Calculated properties

Formula	Symmetry	System	Functional	Remark	Atomic volume [Å^3/atom]
tetragonal Sn2ZnHgP4	I-4	-	HSEsol	-	23.4
tetragonal In5As4Sb	I-4m2	uniaxially strained by +1.6% along [001]	PBEsol	-	29.6
MoRu5	P-62m	-	PBEsol	-	13.6
trigonal ZnCdSSe	P3m1	(0001) biaxial strain, ε = -2.4%	HSE06	-	23.6
tetragonal TiHf3C2N2	P4/mmm	-	HSE06	-	11.5
monoclinic Co5Ni	P2/m	-	HISS	doubtful: the cell isn't fully relaxed	12.1
CaPo	Fm-3m	-	LDA	-	32.5
trigonal Cd2Hg2Ba3As4	P-3m1	-	HSE06	-	29.2
orthorhombic PtMo	Pmma	-	EAM (force field)	-	16.0
monoclinic Ag2La2Mg2Si3Ge	C2	-	HSE06	-	20.6
monoclinic NaK3SiCN4	Cm	-	PET-OMat-S (machine-learned potential)	-	19.9
tetragonal AgIrCa2C	P4/mmm	-	HSE06	-	20.4